compound & space group & system & theory & result & experiment \\
\hline
Al3 Mn1 Ni4 & Im$\bar{3}$m & - & SevenNet-0 (machine-learned potential) & G$_H$ 33.17 GPa; VRH-averaged elastic modulus E 92.39 GPa; C11 154.0 GPa; C12 138.3 GPa; C13 138.5 GPa; C33 153.7 GPa & - \\
Ge2Si & C2/m & - & GFN1-xTB (tight binding) & G$_H$ 37.37 GPa; VRH-averaged elastic modulus E 95.96 GPa; Poisson's ratio (Voigt–Reuss–Hill average) 0.284; empirically estimated Vickers hardness 5.643 GPa; polycrystalline longitudinal elastic wave velocity v$_l$ 5.509 km/s & - \\
Si4 Ta1 Ti3 & Pmmm & - & PET-MAD-S 1.6 (machine-learned potential) & G$_H$ 62.99 GPa; VRH-averaged elastic modulus E 164.2 GPa; Poisson's ratio (Voigt–Reuss–Hill average) 0.304; polycrystalline longitudinal elastic wave velocity v$_l$ 6.030 km/s; v$_t$ (polycrystal) 3.202 km/s; elastic Debye temperature θ$_D$ 434.3 K & - \\
Eu1 Ga2 S2 Se2 & Pm & - & PET-OMat-S (machine-learned potential) & G$_H$ 19.23 GPa; VRH-averaged elastic modulus E 47.96 GPa & - \\
GaAlNP & P3m1 & - & GGA-PBE & G$_H$ 56.83 GPa; VRH-averaged elastic modulus E 144.6 GPa; C11 177.5 GPa; C12 64.52 GPa; C13 60.35 GPa; C33 232.4 GPa & - \\
Hg2 Pb1 Te4 Zn1 & Aem2 & - & MACE-MPA-0 (machine-learned potential) & G$_H$ 2.94 GPa; VRH-averaged elastic modulus E 8.56 GPa; Γ-point frequency of the computational cell's topmost phonon branch 147.5 1/cm; energy relative to the ordered Pmm2 structure 11.93 meV per atom & - \\
Al3 In3 N5 P1 & P3m1 & - & PET-MAD-S 1.6 (machine-learned potential) & G$_H$ 56.95 GPa; VRH-averaged elastic modulus E 150.7 GPa; C11 219.9 GPa; C12 99.23 GPa; C13 92.61 GPa; C33 276.1 GPa & - \\
Al1 Ga1 In5 N7 & R3m & - & MACE-MPA-0 (machine-learned potential) & G$_H$ 53.35 GPa; VRH-averaged elastic modulus E 140.1 GPa; C11 205.0 GPa; C12 83.34 GPa; C13 73.74 GPa; C33 251.4 GPa & - \\
Mg2SeTe & Pmn21 & - & PBEsol+D3 & G$_H$ 12.23 GPa; VRH-averaged elastic modulus E 33.63 GPa; Poisson's ratio (Voigt–Reuss–Hill average) 0.374; polycrystalline longitudinal elastic wave velocity v$_l$ 4.099 km/s; v$_t$ (polycrystal) 1.836 km/s & - \\
cubic niobium carbide & - & on the lattice of NbN & PET-MAD-S 1.6 (machine-learned potential) & G$_H$ 129.1 GPa; VRH-averaged elastic modulus E 334.4 GPa; C11 638.1 GPa; C12 88.75 GPa; C44 73.66 GPa & unstrained NbC (B1, Fm-3m): shear modulus 188 GPa (300 K); unstrained NbC (Fm-3m): Young's modulus 580 GPa; unstrained NbC (rock salt, Fm-3m): C11 620 GPa (single crystal), C12 200 GPa (single crystal), C44 150 GPa (single crystal) \\
As6 Mo2 Ta1 W1 & Cm & - & PET-MAD-S 1.6 (machine-learned potential) & G$_H$ 69.71 GPa; VRH-averaged elastic modulus E 169.0 GPa; Poisson's ratio (Voigt–Reuss–Hill average) 0.212; polycrystalline longitudinal elastic wave velocity v$_l$ 4.550 km/s; v$_t$ (polycrystal) 2.750 km/s; elastic Debye temperature θ$_D$ 344.6 K & - \\
Cu1 Ga1 S1 Se1 & Pmm2 & - & PET-OMAD-S+D3(BJ) (machine-learned potential) & G$_H$ 29.82 GPa; VRH-averaged elastic modulus E 79.79 GPa & - \\
Al2 Ga4 N8 Sc1 Y1 & I$\bar{4}$m2 & - & PET-OMAD-S (machine-learned potential) & G$_H$ 60.73 GPa; VRH-averaged elastic modulus E 162.2 GPa; C11 254.0 GPa; C12 104.8 GPa; C13 135.4 GPa; C33 215.9 GPa & - \\
Ba1 Fe2 Nb1 O6 & R3 & - & SevenNet-0 (machine-learned potential) & G$_H$ 28.33 GPa; VRH-averaged elastic modulus E 77.17 GPa; C11 154.6 GPa; C12 75.96 GPa; C13 58.85 GPa; C33 144.7 GPa & - \\
Ge3Si & P-4m2 & - & PET-MAD-S 1.6 (machine-learned potential) & G$_H$ 42.00 GPa; VRH-averaged elastic modulus E 105.2 GPa; C11 133.6 GPa; C12 28.98 GPa; C13 49.84 GPa; C33 111.0 GPa & - \\
MgCdSeTe & P3m1 & - & PET-MAD-S 1.6 (machine-learned potential) & G$_H$ 13.21 GPa; VRH-averaged elastic modulus E 35.73 GPa; C11 58.21 GPa; C12 32.21 GPa; C13 27.64 GPa; C33 70.64 GPa & - \\